Computed values

Q: What does r2SCAN+rVV10 give for a loss peak (mostly the bend of OH bonded to Si) in the infrared difference spectrum (after less before, reacting groups only, field normal to the surface, 20 cm-1 line width) of the step O-H* + Hf(NEtMe)4 → O-Hf(NEtMe)3* + HNEtMe on amorphous SiO2 with 4.1 OH per nm² (1.5 nm² cell) (remark: not checked against measurements; one small patch, and a learned potential made the glass; the product may have lower forms)?
A: The IR intensity loss per cell (equivalent single line of the same peak height) is 24 km/mol.

Q: What does r2SCAN+rVV10 give for a loss peak (mostly the Si-H stretch of SiH bonded to three Si) in the infrared difference spectrum (after less before, reacting groups only, field normal to the surface, 20 cm-1 line width) of the step H* + H* → H2(g) (at neighbouring atoms of two dimers in one row (Si-H and Ge-H)) on otherwise clean Si(001)-2×1 (2.4 nm² cell) (remark: not checked against measurements; this method's intensities are noisy on Si and Ge, and weak ones by twofold or more; the product may have lower forms)?
A: The IR intensity loss per cell (equivalent single line of the same peak height) is 13 km/mol.